Simulation summary

Within DFT-HSE06, WO₂F₂ (R3c) is found to have a theoretical Eg^dir of 5.07 eV.
In experiments on SrO (Fm-3m), the band gap is 5.7 eV. In experiments on SrO (NaCl type, Fm-3m), the smallest direct gap is 5.79 eV (single crystal, 2 K, direct gap at X point). In experiments on SrO (cubic, Fm-3m), the density is 5.1 g/cm³ (298 K). SrO (P6₃/mmc) was studied in DFT-HSE06, where its theoretical Eg^dir equals 4.85 eV, its theoretical fundamental gap including spin–orbit effects equals 4.70 eV, its density ρ equals 5.05 g cm⁻³ and its decomposition energy ΔEd (compound minus competing phases) equals 34 meV per atom.
Within DFT-HSE06, Al₇Sb₂Te₈ (P1) is found to have a theoretical Eg^dir of 2.47 eV and a theoretical fundamental gap including spin–orbit effects of 2.33 eV.
Zn₂Ni₁₁O₁₃ (Immm) was studied in r²SCAN+U, where its theoretical Eg^dir equals 3.16 eV.
Sr₂ZnP₂ (Cmc2₁) was studied in DFT-HSE06, where its theoretical Eg^dir equals 1.58 eV and its theoretical fundamental gap including spin–orbit effects equals 1.54 eV.
Within DFT-HSE06, Li₄Zn₃S₅ (R3m) is found to have a theoretical Eg^dir of 3.44 eV.
RbSr₃Cu₁₁FeO₁₆ (Cm) was studied in DFT-HSE06, where its theoretical Eg^dir equals 2.62 eV, its density ρ equals 4.97 g cm⁻³ and its decomposition energy ΔEd (compound minus competing phases) equals 40 meV per atom.
Within DFT-HSE06, RbNbOBr₄ (C2) is found to have a theoretical Eg^dir of 2.89 eV.